{"formula": "polar o-HfO2 with 6.25% of the cations replaced by Y and 1.56% of the O sites left vacant as compensation", "case": "Hf30Y2O63 SQS supercell, one configuration, matched to the polar phase's (111) plane at +2% biaxial strain, own lowest-energy orientation", "xc": "r²SCAN+rVV10", "remark": "not checked against measurements", "energy relative to the polar Pca21 film [meV per formula unit]": 0.0}